a free-standing (110) film of 8 cation layers cut from monoclinic (P21/c) HfO2, with 1 × (O added as a peroxide) on each face per 38 Å² cell by one-shot HSE06 on r²SCAN+rVV10 orbitals and geometries (remark: not checked against measurements; the k-mesh can miss a band edge) → average ionization potential of the two surfaces 7.23 eV, depth of the conduction band minimum below the vacuum level, averaged over both faces 1.71 eV, computed Eg (counting any surface states) 5.52 eV
a free-standing (110) film of 5 cation layers cut from tetragonal (P42/nmc) ZrO2, indexed on a 3.6 × 3.6 × 5.2 Å cell, bare, held to its symmetry by r²SCAN+rVV10 (remark: the same calculation in HSE06 missed its lab check; keeps its phase only while its symmetry is held; the k-mesh can miss a band edge) → E_vac − E_VBM(bulk) averaged over both surfaces 8.09 eV
a free-standing (110) film of 6 cation layers cut from tetragonal (P42/nmc) Hf0.5Zr0.5O2, indexed on a 3.6 × 3.6 × 5.2 Å cell, Hf and Zr in alternate planes, with 2 × (O added as a peroxide) on each face per 26 Å² cell by r²SCAN+rVV10 (remark: not checked against measurements; it may have no barrier to the lower form; only metastable; the k-mesh can miss a band edge) → average ionization potential of the two surfaces 8.04 eV, depth of the conduction band minimum below the vacuum level, averaged over both faces 4.81 eV, computed Eg (counting any surface states) 3.22 eV